Compound, Symmetry, Case, Theory, avg. screening shift (Cs 3d5/2) [eV]
cesium zirconium fluoride Cs2ZrF6, No. 164, element: Cs, DFT (r2SCAN), 1.93